Computed values

Within r²SCAN, Sc5AgGa4 (P4/mmm) is found to have a field gradient Vzz (Ag) of 0.91 ×10²¹ V/m² and a field gradient's asymmetry (Ag) of 0.00.
Ba2ScInSe5 (Cmc2_1) was studied in r2SCAN+rVV10, where its field gradient Vzz (Sc) equals 1.23 ×10²¹ V/m², its field gradient's asymmetry (Sc) equals 0.13, its quadrupole coupling size (Sc) equals 6.55 MHz, its highest NQR line (Sc) equals 1.40 MHz, its field gradient Vzz (In) equals 10.0 ×10²¹ V/m² and its field gradient's asymmetry (In) equals 0.81.
Gd3Pt5 (P-62m) was studied in r²SCAN, where its field gradient Vzz (Gd) equals -14.7 ×10²¹ V/m², its field gradient's asymmetry (Gd) equals 0.35, its quadrupole coupling size (Gd) equals 450 MHz and its highest NQR line (Gd) equals 230 MHz.
Pb2(CO3)Cl2 (P4/mbm) was studied in r²SCAN, where its field gradient Vzz (Pb) equals -21.7 ×10²¹ V/m², its field gradient's asymmetry (Pb) equals 0.17, its field gradient Vzz (C) equals 2.89 ×10²¹ V/m² and its field gradient's asymmetry (C) equals 0.14.
ScGa3Al2 (Cmmm) was studied in r²SCAN, where its field gradient Vzz (Sc) equals 0.22 ×10²¹ V/m², its field gradient's asymmetry (Sc) equals 0.14, its quadrupole coupling size (Sc) equals 1.16 MHz, its highest NQR line (Sc) equals 0.249 MHz, its field gradient Vzz (Al) equals 0.81 ×10²¹ V/m² and its field gradient's asymmetry (Al) equals 0.74.
TlIn2Ga3I6 (C2/m) was studied in r2SCAN+rVV10, where its field gradient Vzz (Tl) equals -2.23 ×10²¹ V/m², its field gradient's asymmetry (Tl) equals 0.09, its field gradient Vzz (In) equals -0.84 ×10²¹ V/m², its field gradient's asymmetry (In) equals 0.03, its quadrupole coupling size (In) equals 15.7 MHz and its highest NQR line (In) equals 2.61 MHz.
Within r²SCAN, Pd5AuIn2 (Pbam) is found to have a field gradient Vzz (In) of -1.86 ×10²¹ V/m², a field gradient's asymmetry (In) of 0.64, a quadrupole coupling size (In) of 34.7 MHz and a highest NQR line (In) of 5.59 MHz.
Within r²SCAN, MgCo4B4 (P4_2/nmc) is found to have a field gradient Vzz (Mg) of -1.59 ×10²¹ V/m², a field gradient's asymmetry (Mg) of 0.00, a quadrupole coupling size (Mg) of 7.66 MHz, a highest NQR line (Mg) of 2.30 MHz, a field gradient Vzz (Co) of -1.35 ×10²¹ V/m² and a field gradient's asymmetry (Co) of 0.42.
K2USi6O15 (C2/c) was studied in r2SCAN+U, where its field gradient Vzz (K) equals 1.13 ×10²¹ V/m², its field gradient's asymmetry (K) equals 0.63, its quadrupole coupling size (K) equals 1.65 MHz and its highest NQR line (K) equals 0.875 MHz.
Within r²SCAN, BaNiAs (P2_13) is found to have a field gradient Vzz (Ba) of -5.41 ×10²¹ V/m², a field gradient's asymmetry (Ba) of 0.00, a quadrupole coupling size (Ba) of 30.9 MHz, a highest NQR line (Ba) of 15.4 MHz, a field gradient Vzz (Ni) of 2.08 ×10²¹ V/m² and a field gradient's asymmetry (Ni) of 0.00.
Within r²SCAN, Sc5MgIn3 (P6_3/mcm) is found to have a field gradient Vzz (Mg) of -0.51 ×10²¹ V/m², a field gradient's asymmetry (Mg) of 0.14, a quadrupole coupling size (Mg) of 2.47 MHz, a highest NQR line (Mg) of 0.737 MHz, a field gradient Vzz (In) of -6.33 ×10²¹ V/m² and a field gradient's asymmetry (In) of 0.51.
Ba3Ac2UAs6 (C2/m) was studied in r2SCAN+rVV10, where its field gradient Vzz (Ac) equals 9.16 ×10²¹ V/m² and its field gradient's asymmetry (Ac) equals 0.04.
Within r²SCAN, BaIr4In6 (I-42m) is found to have a field gradient Vzz (Ba) of 14.3 ×10²¹ V/m², a field gradient's asymmetry (Ba) of 0.00, a quadrupole coupling size (Ba) of 81.7 MHz and a highest NQR line (Ba) of 40.9 MHz.
Y3Co2Zn9 (Immm) was studied in r²SCAN, where its field gradient Vzz (Co) equals -3.46 ×10²¹ V/m², its field gradient's asymmetry (Co) equals 0.53, its quadrupole coupling size (Co) equals 35.2 MHz and its highest NQR line (Co) equals 7.32 MHz.
Within r2SCAN+rVV10, Rb2BiNpTe4 (P2/m) is found to have a field gradient Vzz (Bi) of 8.97 ×10²¹ V/m², a field gradient's asymmetry (Bi) of 0.59, a quadrupole coupling size (Bi) of 91.5 MHz and a highest NQR line (Bi) of 14.8 MHz.
Within r²SCAN, Pd2IrS2 (Ibam) is found to have a field gradient Vzz (S) of -6.58 ×10²¹ V/m², a field gradient's asymmetry (S) of 0.24, a quadrupole coupling size (S) of 11.0 MHz and a highest NQR line (S) of 5.58 MHz.